Compound  Space group  Theory  Volume [Å³ per atom]
NiV(OH)6  P1  r2SCAN+U+rVV10  7.1